DFT results

Ir2FeSi (P4/mmm) by r²SCAN => real dielectric function ε_1(633 nm) 4.7, imaginary relative permittivity (2nk) at 633 nm 18
BaCo2AsP (I4mm) by r²SCAN => real dielectric function ε_1(633 nm) 1.1, imaginary relative permittivity (2nk) at 633 nm 11
La2Pt4As3P (P-4m2) by r²SCAN => real dielectric function ε_1(633 nm) 3.1, imaginary relative permittivity (2nk) at 633 nm 15
Mg2Pd6Au (P42/mnm) by r²SCAN => real dielectric function ε_1(633 nm) -7.2, imaginary relative permittivity (2nk) at 633 nm 19
Zr3S (I-4) by r²SCAN => real dielectric function ε_1(633 nm) -0.82, imaginary relative permittivity (2nk) at 633 nm 25
TiPd₃In₂ (#123) by r²SCAN => real dielectric function ε_1(633 nm) -6.0, imaginary relative permittivity (2nk) at 633 nm 18
RuPtP (#62) by r²SCAN => real dielectric function ε_1(633 nm) 1.2, imaginary relative permittivity (2nk) at 633 nm 21
CaTaIr (#129) by r²SCAN => real dielectric function ε_1(633 nm) 8.8, imaginary relative permittivity (2nk) at 633 nm 12
Ca₂PdIn₃ (#194) by r²SCAN => real dielectric function ε_1(633 nm) -7.9, imaginary relative permittivity (2nk) at 633 nm 13
CaYAg₆ (#12) by r²SCAN => real dielectric function ε_1(633 nm) -8.2, imaginary relative permittivity (2nk) at 633 nm 7.9
WFe₄Ru (#216) by r²SCAN => real dielectric function ε_1(633 nm) -3.0, imaginary relative permittivity (2nk) at 633 nm 43
Ca₂Rh₃Sb (#166) by r²SCAN => real dielectric function ε_1(633 nm) -9.5, imaginary relative permittivity (2nk) at 633 nm 17
MgZr₂Zn₂ (#127) by r²SCAN => real dielectric function ε_1(633 nm) -5.3, imaginary relative permittivity (2nk) at 633 nm 22
Pd4B (I41/amd) by r²SCAN => real dielectric function ε_1(633 nm) -8.3, imaginary relative permittivity (2nk) at 633 nm 20
LaIn₅ (#71) by r²SCAN => real dielectric function ε_1(633 nm) -23, imaginary relative permittivity (2nk) at 633 nm 28
CaZn3In (Cmme) by r²SCAN => real dielectric function ε_1(633 nm) -7.6, imaginary relative permittivity (2nk) at 633 nm 14
PrRuSi₂ (#11) by r²SCAN => real dielectric function ε_1(633 nm) 6.8, imaginary relative permittivity (2nk) at 633 nm 14
Ag₄AuIn (#65) by r²SCAN => real dielectric function ε_1(633 nm) -18, imaginary relative permittivity (2nk) at 633 nm 7.0
Ni2CuSi4 (R-3m) by r²SCAN => real dielectric function ε_1(633 nm) 5.1, imaginary relative permittivity (2nk) at 633 nm 16
CaY₂ScAs₄ (#10) by r²SCAN => real dielectric function ε_1(633 nm) 3.3, imaginary relative permittivity (2nk) at 633 nm 7.7
Eu₃Ga₂ (#15) by r²SCAN => real dielectric function ε_1(633 nm) -2.7, imaginary relative permittivity (2nk) at 633 nm 15
Ba₂PdAuIn₄ (#38) by r²SCAN => real dielectric function ε_1(633 nm) -1.1, imaginary relative permittivity (2nk) at 633 nm 16
TaPtCu (#44) by r²SCAN => real dielectric function ε_1(633 nm) 2.2, imaginary relative permittivity (2nk) at 633 nm 18
HfNi₄Al₃ (#123) by r²SCAN => real dielectric function ε_1(633 nm) 2.5, imaginary relative permittivity (2nk) at 633 nm 11